Calculated properties

Calculations on the V<sub>Y</sub><sup>0</sup> defect in Y<sub>2</sub>HfP<sub>3</sub> (P-3m1) (24 atoms per supercell, pure elements as reference) with PET-MAD-S 1.6 (machine-learned potential) yield a formation energy of 4.4 eV.
With DFT-LDA, we obtain for the V<sub>Mg</sub><sup>0</sup> defect (4-fold site) in Mg<sub>3</sub>CdSn<sub>2</sub>O<sub>8</sub> (C2/m) (28 atoms per supercell, pure elements as reference) (remark: doubtful: it includes the strain energy of another functional's geometry) a formation energy of 8.7 eV.
With mBEEF, we obtain for a neutral Ir-on-Zr antisite in Zr2Ir3PtSi4 (P-4m2) (40-atom cell, from the pure elements) (remark: doubtful: it includes the strain energy of another functional's geometry) a formation energy of 4.4 eV.
With DFT (r2SCAN), we obtain for the He<sub>i</sub><sup>0</sup> defect in Na<sub>3</sub>MoO<sub>3</sub>F<sub>3</sub> (R3) (30 atoms per supercell, pure elements as reference) a formation energy of 0.4 eV.
Calculations on the V<sub>Cu</sub><sup>0</sup> defect (8-fold site) in Zr<sub>2</sub>PdNiCu<sub>2</sub>Ga<sub>2</sub> (P-4m2) (32 atoms per supercell, pure elements as reference) with PET-MAD-S 1.6 (machine-learned potential) yield a formation energy of -0.2 eV.
With BEEF-vdW, we obtain for neutral antisite rhenium on the sulfur sublattice (site 2 of 4) in orthorhombic Nb2ReS8Ta (Imm2, No. 44) (24-atom cell, μ_i = μ_i(pure element)) (remark: doubtful: it includes the strain energy of another functional's geometry) a formation energy of 4.3 eV.
With PET-OMAD-S (machine-learned potential), we obtain for the V<sub>Se</sub><sup>0</sup> defect (site 3 of 7) in NbW<sub>3</sub>Se<sub>7</sub>Te (P3m1) (48 atoms per supercell, pure elements as reference) (remark: doubtful: it includes the strain energy of another functional's geometry) a formation energy of 3.5 eV.
Calculations on the Ni<sub>Ir</sub><sup>0</sup> defect in IrCoNi<sub>2</sub>Al<sub>4</sub> (R-3m) (32 atoms per supercell, pure elements as reference) with DFT (PBEsol) yield a formation energy of 0.4 eV.
With DFT (PBEsol), we obtain for the Ga<sub>Zr</sub><sup>0</sup> defect in LiZrPtGa (F-43m) (32 atoms per supercell, pure elements as reference) a formation energy of 1.8 eV.
With DFT (r2SCAN), we obtain for a neutral Fe-on-Ti antisite in Ti2FeIr (P4/mmm) (32-atom cell, from the pure elements) (remark: doubtful) a formation energy of 0.9 eV.
Calculations on the V<sub>Rh</sub><sup>0</sup> defect in Mg<sub>4</sub>Rh<sub>2</sub>Ag<sub>3</sub> (P-3m1) (36 atoms per supercell, pure elements as reference) with PET-OMAD-S (machine-learned potential) yield a formation energy of 0.8 eV.
With DFT-LDA, we obtain for a neutral Sn vacancy (6-fold site) in La2Ag2Sn3 (P21/m) (28-atom cell, from the pure elements) (remark: doubtful: it includes the strain energy of another functional's geometry) a formation energy of 2.6 eV.